Calculated properties

PbZrO₄ (space group P2/c), temperature: 300, bands: hse06, doping: 18
functional: Boltzmann transport at a constant relaxation time (r2SCAN's bands fitted to HSE06's, with spin-orbit coupling)
thermoelectric power from the band structure alone at an electron density of 10¹⁸ cm⁻³ and 300 K: -446 μV K⁻¹
m_c* (electrons, n = 10¹⁸ cm⁻³, T = 300 K): 0.57 m0
electron complexity factor at n = 10¹⁸ cm⁻³ and T = 300 K: 1.3
peak thermoelectric power factor (PF) for electrons at 300 K with a constant relaxation time of 10 fs: 7.1 μW/(cm K²)
(S²σ)_max for electron doping along the highest-PF axis (CRTA, τ = 10 fs, T = 300 K): 10.7 μW/(cm K²)
n-type PF_best/PF_worst at 300 K and the optimal doping for the best axis: 6.2